Simulation summary

[r2SCAN+rVV10 with HSE06 band edges] tin monosulfide/WTeS heterobilayer (remark: this method failed a lab check: barrier for holes): hole barrier from WTeS into SnS = -0.804 eV
[r2SCAN+rVV10 with HSE06 band edges] tungsten disulfide/MoSi2N4 heterobilayer (remark: this method failed a lab check: barrier for holes): hole barrier from MoSi2N4 into WS2 = -0.136 eV